Task: estimate the DFT (LDA) result for neutral S on the Mo site (next to 6 S) in ordered MoS<sub>1.5</sub>Se<sub>0.5</sub> (space group P3m1) (pure-element reservoirs, 24-atom supercell) (remark: doubtful: it includes the strain energy of another functional's geometry).
Answer: ΔE<sub>f</sub> 6.17 eV

Q: What does DFT-PBE give for C<sub>3</sub>NbTa<sub>2</sub> (space group C2/m)?
A: The average DOS within approximately ±0.4 eV of the Fermi level is 0.339 states/eV per atom.

Q: What does DFT-r2SCAN give for AsMg<sub>3</sub>P<sub>4</sub>Sb (space group P-43m)?
A: The average DOS within approximately ±0.4 eV of the Fermi level is 0.216 states/eV per atom and the maximum zone-centre phonon frequency ω<sub>max</sub> of the modelled cell is 331.1 cm-1.

Q: What does DFT (LDA) give for Hg at the Ga position (site 3 of 6) in As<sub>5</sub>Ga<sub>6</sub>P (space group P3m1) (1 out of 18)?
A: The a-axis length is 3.956 Å, the lattice parameter c is 19.38 Å, the avg. dopant–NN distance (4 neighbors) is 2.532 Å and the relative variation of the volume per atom is 1.053 %.

Task: estimate the DFT-r2SCAN result for the (110) surface of B2 NiAl (space group Pm-3m) (6.1 Å film).
Answer: average DOS within approximately ±0.2 eV of the Fermi level 0.478 states/eV per atom

Q: What does DFT-r2SCAN give for the (001) surface of CsI (space group Fm-3m) (15.3 Å film) (remark: doubtful: it includes the strain energy of another functional's geometry)?
A: The E<sub>surf</sub> is 0.08 J/m2.

Q: What does DFT-r2SCAN give for GaI<sub>3</sub>O<sub>9</sub> (space group P6<sub>3</sub>) (remark: doubtful)?
A: The enthalpy of formation is -0.68 eV atom⁻¹.

Q: What does MACE-MPA-0 (machine-learned potential) give for rock-salt CSc (space group Fm-3m)?
A: The average volume per atom is 12.8 Å³ per atom.

Task: estimate the DFT-PBE result for the (110) face of FNZr (space group F-43m) (d<sub>slab</sub> = 3.6 Å) (remark: doubtful: it includes the strain energy of another functional's geometry).
Answer: E<sub>surf</sub> 0.45 J/m2

Q: What does PET-MAD-S 1.6 (machine-learned potential) give for the (100) face of epsilon-NTi<sub>2</sub> (space group P4<sub>2</sub>/mnm) (d<sub>slab</sub> = 9.9 Å)?
A: The E<sub>surf</sub> is 2.94 J/m2.

Task: estimate the DFT-PBE result for Al<sub>2</sub>As<sub>3</sub>In<sub>4</sub>Sb<sub>3</sub> (space group P1).
Answer: theoretical gap between the highest occupied and lowest unoccupied levels 0.024 eV

Q: What does DFT-PBEsol give for Te at the As position in ordered AlSb<sub>0.25</sub>As<sub>0.75</sub> (space group P-43m) (1 out of 12)?
A: The a-axis length is 5.829 Å, the avg. dopant–NN distance (4 neighbors) is 2.718 Å and the relative variation of the volume per atom is 1.311 %.

Q: What does DFT-PBE give for the (100) surface of gamma-TiCu (space group P4/nmm) (7.7 Å film)?
A: The E<sub>vac</sub> − E<sub>F</sub> is 3.55 eV.

Task: estimate the DFT-PBEsol result for MgO.
Answer: maximum zone-centre phonon frequency ω<sub>max</sub> of the modelled cell 541.1 cm-1

Task: estimate the revPBE result for a neutral P vacancy (site 2 of 3) in AlAsGa<sub>3</sub>P<sub>3</sub> (space group R3m) (calculated in a cell of 32 atoms) (remark: doubtful).
Answer: net spin magnetisation per cell 0.120 Bohr magnetons and largest single-site spin moment (m<sub>max</sub>) 0.009 Bohr magnetons

Task: estimate the B3LYP result for BiF<sub>2</sub>N<sub>2</sub>Sb (space group C2/c).
Answer: theoretical minimum vertical band gap 3.361 eV